Calculated properties

Task: estimate the MS-B86bl result for a (100)-oriented Mg₃IrCu surface (Cmcm) (thickness t = 8.9 Å) (remark: doubtful: it includes the strain energy of another functional's geometry).
Answer: surface energy γ 1.09 J/m^2

Task: estimate the r2SCAN result for a (10-10)-oriented LaAg₃Zn₂ surface (P6₃/mmc) (thickness t = 7.9 Å).
Answer: ⟨dNN⟩ 2.720 Å, distance between the top and bottom atomic planes of the slab 6.772 Å and minimum interatomic distance 2.601 Å

Q: What does r2SCAN give for NiPtSi₄ (P4/mmm)?
A: The density of states within about 0.4 eV of the Fermi energy is 0.265 states/eV per atom.

Q: What does PBEsol give for Sc₃Al₂As₃Se₃ (Pmm2)?
A: The ⟨ε∞⟩ is 7.572 and the directionally averaged long-wavelength refractive index is 2.752.